(101̄0) surface of β-Si₃N₄ terminated by NH₂ (4.5 nm⁻²) and NH (4.5 nm⁻²), etch step (*N)2SiF2 + HF(g) + H2O(g) → (*N)SiF3 + *NH + H2O(g) (HF breaking the Si-N back bond, with H2O as the proton's relay; once the site has reacted with 1 HF), 1.32 nm² surface cell by HSE06-D3(BJ)//r2SCAN+rVV10 with a ωB97M-V cluster correction (remark: not checked against measurements) => co-adsorption energy of the two reactant molecules (negative if bound) -1.34 eV, reaction energy from separated reactants to separated products -1.07 eV, reaction energy ΔEr (free reactants to adsorbed products, desorption excluded) -1.64 eV, desorption energy E_des of the volatile product 0.57 eV